First-principles data

At the r²SCAN+rVV10 with HSE06 band edges level, As on S's site in MgPSeS2 (C2/m) (remark: further charges may be stable) shows a charge-state transition level (+/0) referenced to the VBM of 0.67 eV, a charge-state transition level (+/0) under the CBM of 2.78 eV, a charge-state transition level (0/-) referenced to the VBM of 1.69 eV and a charge-state transition level (0/-) under the CBM of 1.76 eV. At the PBE0 level, Al_{Si}–Ti_{Hf} in hafnium silicate (I4_1/amd) shows a charge-state transition level (2+/+) referenced to the VBM of 0.48 eV, a charge-state transition level (+/0) referenced to the VBM of 0.68 eV, a charge-state transition level (0/-) referenced to the VBM of 1.09 eV, a charge-state transition level (-/2-) referenced to the VBM of 4.72 eV and a charge-state transition level (2-/3-) referenced to the VBM of 7.17 eV. At the r²SCAN with HSE06 band edges level, the point defect V_{O} in lithium ditungstate (P-1) (site 2i at 0.08 0.71 0.87) shows a charge-state transition level (2+/+) referenced to the VBM of 3.29 eV, a charge-state transition level (2+/+) under the CBM of 1.82 eV, a charge-state transition level (+/0) referenced to the VBM of 4.34 eV and a charge-state transition level (+/0) under the CBM of 0.77 eV. At the r²SCAN with HSE06 band edges level, the point defect H_{i} in Ga2GeSe (I-42d) shows a charge-state transition level (+/-) referenced to the VBM of 0.92 eV and a charge-state transition level (+/-) under the CBM of 0.28 eV. At the HSE06 level, the point defect V_{Be} in BeSiAsP (Cc) (remark: further charges may be stable) shows a charge-state transition level (-/2-) referenced to the VBM of 0.95 eV and a charge-state transition level (-/2-) under the CBM of 0.76 eV. According to HSE06, the point defect N_{S} in Cu3NbSe2S2 (Cmm2) has a charge-state transition level (0/-) referenced to the VBM of 0.58 eV and a charge-state transition level (0/-) under the CBM of 1.74 eV. According to HSE06, F on Se's site in β-GeSe2 (P21/c) (site 4e at 0.23 0.12 0.9) (remark: further charges may be stable) has a charge-state transition level (+/-) referenced to the VBM of 1.34 eV and a charge-state transition level (+/-) under the CBM of 1.17 eV. At the HSE06 level, the point defect Cl_{O} in Bi6TeO12 (R-3) (site 18f at 0.04 0.2 0.39) shows a charge-state transition level (+/-) referenced to the VBM of 2.09 eV and a charge-state transition level (+/-) under the CBM of 1.43 eV.